Simulation summary

Compound & Space group & Case & Functional & Remark & Result \\
\hline
AgMg2InS4 & I-42m & Ag vacancy & r²SCAN with HSE06 band edges & further charges may be stable & unpaired-spin count for q = +1 0.00; unpaired-spin count for q = 0 1; unpaired-spin count for q = -1 0.00 \\
Hg3MgSe4 & P-43m, #215 & Ni_Mg & r²SCAN+rVV10 with HSE06 band edges & - & unpaired-spin count for q = +1 3; unpaired-spin count for q = 0 2 \\
BaB2Se6 & Cmce, #64 & Va_Se, site 16g at 0.21 0.19 0.59 & r²SCAN with HSE06 band edges & further charges may be stable & unpaired-spin count for q = +1 1; unpaired-spin count for q = 0 0.00 \\
BaSi2O5 & C2/c & K on Ba's site, site 8f at 0.16 0.45 0.44 & r²SCAN with HSE06 band edges & further charges may be stable & unpaired-spin count for q = 0 1; unpaired-spin count for q = -1 0.00 \\
Al2BaSb2O7 & R32, #155 & K_Ba & r²SCAN with HSE06 band edges & further charges may be stable & unpaired-spin count for q = 0 1; unpaired-spin count for q = -1 0.00 \\
Bi2NdO4I & P4/mmm, #123 & Sn_Bi & r²SCAN with HSE06 band edges & - & unpaired-spin count for q = +1 0.00; unpaired-spin count for q = 0 1; unpaired-spin count for q = -1 0.00 \\
CuZn2AlS4 & I-42m & Mg on Al's site & r²SCAN with HSE06 band edges & further charges may be stable & unpaired-spin count for q = 0 1; unpaired-spin count for q = -1 0.00 \\
wurtzite boron phosphide & P63mc, #186 & P_i & r²SCAN with HSE06 band edges & - & unpaired-spin count for q = +1 0.00; unpaired-spin count for q = 0 1; unpaired-spin count for q = -1 0.00 \\
UCaBa2O6 & C2/m, #12 & Ca_U & r²SCAN with HSE06 band edges & - & unpaired-spin count for q = +1 1; unpaired-spin count for q = 0 4; unpaired-spin count for q = -1 1; unpaired-spin count for q = -2 0.00; unpaired-spin count for q = -3 1; unpaired-spin count for q = -4 0.00 \\
Ca2ZnN2 & I4/mmm & C on N's site & r²SCAN with HSE06 band edges & - & unpaired-spin count for q = +1 2; unpaired-spin count for q = 0 1; unpaired-spin count for q = -1 0.00 \\
strontium trisulfide & P-421m, #113 & O_S, site 4e at 0.18 0.68 0.47 & r²SCAN with HSE06 band edges & further charges may be stable & unpaired-spin count for q = +1 1; unpaired-spin count for q = 0 0.00 \\
MgSi2B12 & Pnma & Si vacancy, site 4c at 0.08 0.25 0.87 & r²SCAN with HSE06 band edges & - & unpaired-spin count for q = +2 0.00; unpaired-spin count for q = 0 0.00; unpaired-spin count for q = -1 1; unpaired-spin count for q = -2 0.00; unpaired-spin count for q = -3 1 \\
HoNaRb2F6 & I4/m, #87 & Ba_Rb & r²SCAN with HSE06 band edges & further charges may be stable & unpaired-spin count for q = +1 0.00; unpaired-spin count for q = 0 1 \\
magnesium sesquicarbide & Pnnm, #58 & N_C, site 4g at 0.21 0.88 0 & r²SCAN with HSE06 band edges & further charges may be stable & unpaired-spin count for q = +1 0.00; unpaired-spin count for q = 0 1 \\
WSrBa2O6 & R-3, #148 & W_Sr & r²SCAN with HSE06 band edges & further charges may be stable & unpaired-spin count for q = +5 1; unpaired-spin count for q = +4 0.00; unpaired-spin count for q = +3 1 \\
WLi4O5 & P-1, #2 & Ta_W & r²SCAN with HSE06 band edges & - & unpaired-spin count for q = +2 1; unpaired-spin count for q = +1 0.00; unpaired-spin count for q = 0 1; unpaired-spin count for q = -1 0.00 \\
AlK3As2 & P-1, #2 & Mg_Al, site 2i at 0.43 0.28 0.08 & r²SCAN+rVV10 with HSE06 band edges & further charges may be stable & unpaired-spin count for q = 0 1; unpaired-spin count for q = -1 0.00 \\
Nb4SrO11 & P6322, #182 & Va_O, site 12i at 0.06 0.44 0.65 & r²SCAN with HSE06 band edges & further charges may be stable & unpaired-spin count for q = +2 0.00; unpaired-spin count for q = +1 1 \\
MgTe2O5 & Pbcn, #60 & Te_Mg & r²SCAN with HSE06 band edges & - & unpaired-spin count for q = +2 0.00; unpaired-spin count for q = 0 0.00; unpaired-spin count for q = -1 1; unpaired-spin count for q = -2 0.00 \\
C20H4F10O6 & P21/c, #14 & S_F, site 4e at 0.46 0.09 0.85 & r²SCAN+rVV10 with HSE06 band edges & - & unpaired-spin count for q = +1 0.00; unpaired-spin count for q = 0 1; unpaired-spin count for q = -1 0.00 \\
K3ErSi3O10H2 & Pnma, #62 & Si_i & r²SCAN with HSE06 band edges & further charges may be stable & unpaired-spin count for q = +4 0.00; unpaired-spin count for q = +2 0.00; unpaired-spin count for q = +1 1; unpaired-spin count for q = 0 0.00 \\
ZrK2Si3O9 & P63/m, #176 & Ba_K & r²SCAN with HSE06 band edges & further charges may be stable & unpaired-spin count for q = +1 0.00; unpaired-spin count for q = 0 1 \\
wurtzite gallium antimonide & - & Sb_i & r²SCAN+rVV10 with HSE06 band edges & - & unpaired-spin count for q = +1 0.00; unpaired-spin count for q = 0 1; unpaired-spin count for q = -1 0.00 \\
SrAs2O6 & P-31m & La on Sr's site & r²SCAN with HSE06 band edges & - & unpaired-spin count for q = +1 0.00; unpaired-spin count for q = 0 1; unpaired-spin count for q = -1 0.00 \\
Ca4SiN4 & P21/c, #14 & Va_N, site 4e at 0.4 0.53 0.6 & r²SCAN with HSE06 band edges & further charges may be stable & unpaired-spin count for q = +3 0.00; unpaired-spin count for q = +2 1; unpaired-spin count for q = +1 0.00 \\
GeSe2O6 & Pa-3, #205 & H_i & r²SCAN with HSE06 band edges & - & unpaired-spin count for q = +1 0.00; unpaired-spin count for q = 0 1; unpaired-spin count for q = -1 0.00 \\
MgCu2SiTe3S & Cm, #8 & P_Si & r²SCAN+rVV10 with HSE06 band edges & - & unpaired-spin count for q = +1 0.00; unpaired-spin count for q = 0 1; unpaired-spin count for q = -1 0.00 \\
VNaO2F2 & P21, #4 & vanadium-on-Na antisite & r²SCAN with HSE06 band edges & further charges may be stable & unpaired-spin count for q = +4 0.00; unpaired-spin count for q = +3 1; unpaired-spin count for q = +2 2 \\
Cd3HgSe4 & Pmn21, #31 & N_Se, site 2a at 0 0.83 0.13 & r²SCAN+rVV10 with HSE06 band edges & - & unpaired-spin count for q = +2 1; unpaired-spin count for q = +1 0.00; unpaired-spin count for q = -1 0.00 \\
Mg2SnS4 & Pnma & Cr on Sn's site & r²SCAN with HSE06 band edges & - & unpaired-spin count for q = +2 0.00; unpaired-spin count for q = +1 1; unpaired-spin count for q = 0 2; unpaired-spin count for q = -1 3; unpaired-spin count for q = -2 4; unpaired-spin count for q = -4 4 \\
Lu2WO6 & P2/c & W on Lu's site, site 4g at 0.3 0.32 0.92 & r²SCAN with HSE06 band edges & further charges may be stable & unpaired-spin count for q = +3 0.00; unpaired-spin count for q = +2 1; unpaired-spin count for q = +1 2; unpaired-spin count for q = 0 1 \\
BaW2TeO9 & P21 & La on Ba's site & r²SCAN with HSE06 band edges & further charges may be stable & unpaired-spin count for q = +1 0.00; unpaired-spin count for q = 0 1 \\